DFT results

Compound & Symmetry & System & Functional & E_b of one added B atom [eV] & Relaxation volume Ω_rel of an interstitial boron atom [Å3] & net cell magnetic moment change ΔM for one added B atom [μ_B] \\
\hline
Ca4La6IrPd39Al10 & Pmm2, orthorhombic & interstitial boron atom (B_i) & DFT-r2SCAN & 2.09 & 4.7 & 0.00 \\
Li2Pt3 & P4332, cubic & interstitial boron atom (B_i) & DFT-r2SCAN & 0.87 & 10.1 & 0.00 \\